With HSE06 ΔSCF on r2SCAN+rVV10 geometries, we obtain for a C atom (bonded to 3 H and N; one of 3 alike) of intact adsorbed Hf(NEtMe)4 on hydroxylated (-111) surface of monoclinic HfO2 with 2.3 terminal and 2.3 bridging OH groups per nm² (coverage 0.76 × 10¹⁴ cm⁻²) (remark: not checked against measurements) a C 1s binding-energy shift relative to gas-phase Hf(NEtMe)4 (C bonded to 3 H and N), averaged over 4 atoms of this kind of -0.57 eV. Calculations on a C atom (bonded to 2 F and C, and to O of the surface) of intact adsorbed hexafluorobutadiene on clean MgO(100) (coverage 0.71 × 10¹⁴ cm⁻²) with PBEsol ΔSCF on r2SCAN+rVV10 geometries (remark: not checked against measurements; at best metastable, as a reacted form is lower; less sure, as electrons probably drifted into a level that the hole pulls down) yield a chemical shift ΔEb of the carbon 1s binding energy relative to carbon bonded to 2 fluorine atoms and to carbon in C4F6 vapour of -0.90 eV. Calculations on a C atom (in C2H5; bonded to 2 H and C, and to Ge of the surface) of the adsorbed product of the step Ge-H* + ZnEt2 → Ge-Et* + ZnHEt on 2×1-reconstructed Ge(100) slab with both atoms of every dimer singly H-terminated (coverage 0.78 × 10¹⁴ cm⁻²) with r2SCAN ΔSCF on r2SCAN+rVV10 geometries (remark: not checked against measurements; the product may have lower forms) yield a C 1s core-level shift (CLS) relative to C bonded to 3 H and C in gas-phase ZnEt2 of -1.64 eV, an initial-state part of the C 1s shift (relative to C bonded to 3 H and C in gaseous ZnEt2) of 0.90 eV and a relaxation (final-state) contribution to the C 1s core-level shift relative to C bonded to 3 H and C in gaseous Zn(C2H5)2 of -2.54 eV. With HSE06 ΔSCF on r2SCAN geometries, we obtain for B on Si's site next to vanadium (V, which isn't a vacancy) on Si's site in 4H-SiC in P63mc (4H polytype, charge 0, on the Si site with 4 C at 1.89 to 1.90 Å and the Si site with 4 C at 1.88 to 1.89 Å, atom: C with 1 B at 1.82 Å, 1 V at 1.90 Å and 2 Si at 1.90 Å, 1.8 Å from the defect) (remark: such values missed their lab check) a ΔEB(C 1s) relative to the same site in the perfect lattice of -0.09 eV and a C 1s core-level binding energy shift relative to the average over C sites in the perfect crystal of -0.11 eV. Calculations on a C atom (bonded to 3 H and Al; one of 2 alike) of intact adsorbed AlMe2(OiPr) on bare anatase TiO2(101) (coverage 0.86 per nm²) with PBEsol ΔSCF on r2SCAN+rVV10 geometries (remark: not checked against measurements) yield a C 1s core-level shift with respect to C bound to 3 H and Al in gaseous dimethylaluminum isopropoxide of -1.15 eV. Calculations on a C atom (in C6H17N2Si; bonded to 3 H and Si) of reacted SiMe2(NMe2)2 (split into C6H17N2Si (on N and Si) and H (on N)) on bare (0001)-oriented β-Si3N4 surface (coverage 0.67 × 10¹⁴ cm⁻²) with HSE06 ΔSCF on r2SCAN+rVV10 geometries (remark: not checked against measurements; the surface is metastable, as it has a lower form; other products may be lower) yield a C 1s CLS (ref.: C bonded to 3 H and 1 Si in BDMADMS gas) of 0.39 eV. Calculations on a C atom (in C6H7; bonded to H and 2 C, and to Al of the surface; one of 4 alike) of reacted Pt(MeCp)Me3 (split into C3H9Pt (on Al) and C6H7 (on Al)) on bare Al(111) slab (coverage 0.91 × 10¹⁴ cm⁻²) with r2SCAN ΔSCF on r2SCAN+rVV10 geometries (remark: not checked against measurements; other products may be lower) yield a core-level C 1s binding-energy shift (relative to C bonded to H, 2 C and Pt in gaseous Pt(MeCp)Me3, a mean over 4 such atoms, after adding the adsorbate-free surface's work function) of -1.12 eV, an initial-state part of the C 1s shift (relative to C bonded to H, 2 C and Pt in gaseous Pt(MeCp)Me3, a mean over 4 such atoms, after adding the adsorbate-free surface's work function) of 0.57 eV and a final-state (screening) part of the C 1s shift (relative to C bonded to H, 2 C and Pt in gaseous Pt(MeCp)Me3, a mean over 4 such atoms, after adding the adsorbate-free surface's work function) of -1.69 eV. With r2SCAN ΔSCF on r2SCAN+rVV10 geometries, we obtain for a C atom (in C7H9Mn; bonded to 2 H and 2 C) of the adsorbed product of the step O-H* + Mn(EtCp)2 → O-Mn(EtCp)* + EtCpH on (101) surface of α-cristobalite SiO2 with a single-silanol density of 4.9 nm⁻² (coverage 0.61 × 10¹⁴ cm⁻²) (remark: not checked against measurements; the free molecule's spin state is unsure; the product may have lower forms) a ΔBE(C 1s) vs. gas-phase CH4 (reference C bonded to 4 H) of -0.77 eV, a C 1s CLS in the initial-state approximation, relative to C bonded to 4 H in an isolated CH4 molecule of 0.77 eV and a C 1s final-state shift (screening part only) vs. C bonded to 4 H in CH4(g) of -1.54 eV. Calculations on a C atom (bonded to H, 2 C and Co; one of 5 alike) of intact adsorbed CoCp(CO)2 on amorphous Al2O3 with 7.2 OH per nm² (coverage 0.90 per nm²) with r2SCAN ΔSCF on r2SCAN+rVV10 geometries (remark: not checked against measurements; one small patch, and a learned potential made the glass; the surface is metastable, as it has a lower form) yield a core-level C 1s binding-energy shift (relative to C bonded to H, 2 C and Co in gaseous CoCp(CO)2) of -0.11 eV and an initial-state part of the C 1s shift (relative to C bonded to H, 2 C and Co in gaseous CoCp(CO)2) of 0.62 eV. Calculations on a C atom (bonded to 3 H and C; C-C 1.51 Å) of intact adsorbed Hf(NEtMe)4 on (2×2)-O/Ru(0001) (0.25 ML, hcp hollow) (coverage 0.57 × 10¹⁴ cm⁻²) with r2SCAN ΔSCF on r2SCAN+rVV10 geometries (remark: not checked against measurements) yield a core-level C 1s binding-energy shift (relative to C bonded to 3 H and C in gaseous Hf(NEtMe)4, after adding the adsorbate-free surface's work function) of -0.32 eV, an initial-state part of the C 1s shift (relative to C bonded to 3 H and C in gaseous Hf(NEtMe)4, after adding the adsorbate-free surface's work function) of 2.19 eV and a final-state (screening) part of the C 1s shift (relative to C bonded to 3 H and C in gaseous Hf(NEtMe)4, after adding the adsorbate-free surface's work function) of -2.51 eV. Calculations on a C atom (in C4H10Al; bonded to 3 H and C; one of 2 alike) of reacted AlEt3 (split into C4H11AlO (with OH from the slab, with no bond to the surface) and C2H5 (on Si)) on Si0.5Ge0.5(100) surface with OH bound to the Si atom and H to the Ge atom of each dimer, on alternating sides of the row (coverage 0.82 × 10¹⁴ cm⁻²) with HSE06 ΔSCF on r2SCAN+rVV10 geometries (remark: not checked against measurements; one random arrangement of the alloy; other products may be lower) yield a C 1s chemical shift ΔEb against C with 3 H and one C as neighbours in a free triethylaluminium (TEAl) molecule of -0.94 eV.